Calculated properties

Crystal, Symmetry, Theory, Net magnetic moment [μB per atom]
antimony telluroiodide, C2/m, r2SCAN+D3, 0.00